DFT results

Sc3AlO in Pm-3m (keeping the Sc3GaO lattice) was studied in DFT (PBEsol), where its EPC constant λ equals 0.319 and its electronic mean free path at T = 300 K equals 5.642 nm.